Simulation summary

La3In3Sc2O12 (R3) was studied in r2SCAN50, where its calculated bandgap equals 7.08 eV.

SnPtS4 (P2/m) was studied in r2SCAN+D3(BJ)-ATM+SOC, where its calculated bandgap equals 1.34 eV.

Within r2SCAN meta-GGA, InPS<sub>3</sub> (Immm) is found to have a calculated bandgap of 1.72 eV.

TiPd<sub>4</sub> (I4/m) was studied in BLYP, where its calculated bandgap equals 0.00 eV.